NiZr2S4 (Fd-3m) by r²SCAN -> plasmonic quality −ε1/ε2 at 633 nm 0.14, sunlight absorbed by an opaque piece 56 %, daylight through a 10 nm film 57 %, mean interband ε2 from 800 to 2500 nm 25
orthorhombic yttrium monoxide (No. 70) by r²SCAN -> plasmonic quality −ε1/ε2 at 633 nm 0.27, sunlight absorbed by an opaque piece 60 %, daylight through a 10 nm film 68 %, width of hyperbolic range 0.00 eV, mean interband ε2 from 800 to 2500 nm 17
rhombohedral Ac₄Ir₂Se (No. 166) by r²SCAN+rVV10 -> plasmonic quality −ε1/ε2 at 633 nm 0.18, sunlight absorbed by an opaque piece 51 %, daylight through a 10 nm film 46 %, width of hyperbolic range 0.00 eV, mean interband ε2 from 800 to 2500 nm 33
ZrTe2 (P63mc) by r²SCAN+rVV10 -> plasmonic quality −ε1/ε2 at 633 nm 0.07, sunlight absorbed by an opaque piece 58 %, daylight through a 10 nm film 60 %, width of hyperbolic range 0.03 eV, mean interband ε2 from 800 to 2500 nm 15
tetragonal SrCo₂Ga₂ (No. 139) by r²SCAN -> plasmonic quality −ε1/ε2 at 633 nm 0.09, sunlight absorbed by an opaque piece 44 %, daylight through a 10 nm film 27 %, width of hyperbolic range 0.00 eV, mean interband ε2 from 800 to 2500 nm 37
orthorhombic AgGe₂SbTe₄ (No. 42) by r²SCAN+rVV10 -> plasmonic quality −ε1/ε2 at 633 nm 0.15, sunlight absorbed by an opaque piece 35 %, daylight through a 10 nm film 11 %, width of hyperbolic range 0.00 eV, mean interband ε2 from 800 to 2500 nm 35
tetragonal ThNiPH (No. 129) by r²SCAN -> plasmonic quality −ε1/ε2 at 633 nm 0.11, sunlight absorbed by an opaque piece 48 %, daylight through a 10 nm film 26 %, width of hyperbolic range 0.00 eV, mean interband ε2 from 800 to 2500 nm 18
cubic Sr₃Ir₄Zn₄ (No. 217) by r²SCAN -> plasmonic quality −ε1/ε2 at 633 nm 0.53, sunlight absorbed by an opaque piece 38 %, daylight through a 10 nm film 30 %, mean interband ε2 from 800 to 2500 nm 43